First-principles data

InAlTe$_{3}$ (P2$_{1}$/m, #11); DFT (PBEsol) (remark: doubtful); average high-frequency dielectric constant 9.014; n$_{avg}$ (long-wavelength limit, mean over directions) 3.002